Calculated properties

Cs<sub>4</sub>Sn<sub>3</sub>PbSb<sub>4</sub> (No. 156), -2.4% (10-10) biaxial strain, out-of-plane dimension fixed
functional: evGW@r2SCAN
computed band gap: 0.31 eV